DFT results

| compound | symmetry | system | functional | remark | result |
|---|---|---|---|---|---|
| CrRh$_{12}$Zn$_{3}$ | P4/mmm | - | PET-OMat-S (machine-learned potential) | - | volume 13.9 Å³/atom |
| Ag4PbGeSe2Te4 | Cm | - | PBEsol | - | density of states within about 0.4 eV of the Fermi level 0.441 states/eV per atom |
| NbI$_{5}$ | P$\bar{1}$ | at 8 GPa | r²SCAN+D3(BJ) | doubtful | mean electron effective mass 1.23 m_e |
| V$_{2}$MoNi | P4/mmm | - | r2SCAN | - | formation energy -0.07 eV/atom |